DFT results

a regular Si-Si bond near the interface of SiO2 on relaxed Si0.75Ge0.25(001), 0.7 Å into the Si0.75Ge0.25 from interface 2, at a site bonded to 1 O + 3 Si by HSE06 hybrid DFT (remark: one site in one model; shallow levels aren't counted) => stable charge state across the Si0.75Ge0.25 band gap 0.00 e